Computed values

[r2SCAN on r2SCAN+rVV10 geometries] amorphous HfO2 bearing 6.7 OH groups per square nanometer, Hf atom (in C8H25HfN4; bonded to 4 N, and to 2 O of the surface) of reacted Hf(NMe2)4 (turned into C8H25HfN4 (with H from the slab, on Hf and O)), coverage 0.84 × 10¹⁴ cm⁻² (remark: one small patch, and a learned potential made the glass; other products may be lower): ground-state Bader charge of Hf = 2.51 e, q_Bader(Hf) with the core hole (hole charge included) = 2.53 e, screening electrons gained by the adsorbate with the core hole (Bader count, which overstates charge transfer) = 0.23